Calculated properties

Formula & Symmetry & System & Method & Result \\
\hline
GeV$_{2}$O$_{6}$ & P$\bar{1}$, no. 2 & at a temperature of 600 K & r²SCAN+U & median speed (heat carriers along the best direction) 3.5 km/s; median lifetime (heat carriers along the best direction) 2.2 ps \\
Sr2Cu2ZrSe5 & C2/m & - & r2SCAN & rms displacement along one axis at 298 K (Sr) 0.128 Å; rms displacement along one axis at 298 K (Cu) 0.124 Å; rms displacement along one axis at 298 K (Zr) 0.104 Å; rms displacement along one axis at 298 K (Se) 0.100 Å \\
Ba$_{2}$ZnBiP & P2$_{1}$/m, no. 11 & at a temperature of 300 K & r²SCAN+rVV10 & lattice thermal conductivity within one 100 nm grain (a) 0.69 W/(m K); lattice thermal conductivity within one 100 nm grain (b) 1.9 W/(m K); lattice thermal conductivity within one 100 nm grain (c) 0.74 W/(m K) \\
Sr$_{7}$H$_{12}$Cl$_{2}$ & P$\bar{6}$, no. 174 & p-type transport & HSE06 with spin–orbit coupling & Seebeck coefficient at 600 K (doping 1e+18 per cm³) 784 μV/K; Seebeck coefficient at 600 K (doping 1e+19 per cm³) 586 μV/K; Seebeck coefficient at 600 K (doping 1e+20 per cm³) 387 μV/K; Seebeck coefficient at 600 K (doping 1e+21 per cm³) 189 μV/K \\
MgNiMn3O8 & R-3m & at 300 K & r²SCAN+U & cubic forces at classical thermal displacements percent of harmonic 13; four phonon percent of heat carrying phonons scattering 3; tunnelling percent of conductivity 2 \\
Zn3CoFe8O16 & P-4m2 & at 600 K & r²SCAN+U & median free path (heat carriers) 84 nm; median speed (heat carriers) 3.7 km/s; median lifetime (heat carriers) 16 ps \\
SrLaMnSnO$_{6}$ & P1, no. 1 & - & r²SCAN+U and HSE06 & electronic permittivity 4.45; ionic permittivity 15.3; refractive index 2.11; birefringence 0.082; reflectance below the gap 0.127; electronic polarisability 16.4 Å³ per formula unit \\
ordered Ga$_{0.5}$Al$_{0.5}$P & R3m, no. 160 & - & r2SCAN & largest longitudinal e 0.08 C/m²; largest longitudinal d 0.6 pC/N; largest shear d 1.0 pC/N; size of hydrostatic d 0.0 pC/N; largest longitudinal g 6.4 mV m/N; largest thickness coupling k2 0.0 % \\